Simulation summary

According to MACE-MPA-0+D3(BJ) (machine-learned potential), Sc$_2$HfSiO$_7$ in Cm, monoclinic has an atomic volume of 13.1 A^3/atom.

According to SevenNet-0+D3(BJ) (machine-learned potential), LaYAlGaO$_6$ in R3, rhombohedral (-3% biaxial strain in the (0001) plane) has an atomic volume of 10.7 A^3/atom.